ZnMn2Cl6 (C2/c) was studied in HSE06 hybrid DFT, where its calculated least direct gap equals 4.99 eV.